Computed values

r2SCAN gives a (021) slab of PrPtGa2 [Cmcm, #63] a WF of 3.38 eV.